First-principles data

freestanding (001)-oriented monoclinic ZrO$_{2}$ (P21/c) thin film with a thickness of 6 cation layers, 2×1 lateral cell (54 Å²), no adsorbates, 2 substitutional In at Zr sites and 1 V_O, dopants in the subsurface cation layer / one-shot HSE06 on r2SCAN+rVV10 orbitals and geometries (remark: not checked against measurements) / solution energy (taking up bixbyite In2O3 and giving off monoclinic ZrO2) 0.559 eV per In
a free-standing (001) film of 6 cation layers cut from monoclinic (P21/c) Hf0.5Zr0.5O2, Hf and Zr in alternate planes, 2×1 cell, bare, doped with 2 In for Hf and 1 O vacancy per 53 Å² cell, dopants in the outermost cation layer at the face with the lower vacuum level before doping / one-shot HSE06 on r2SCAN+rVV10 orbitals and geometries (remark: not checked against measurements) / solution energy (taking up bixbyite In2O3 and giving off monoclinic HfO2) 0.002 eV per In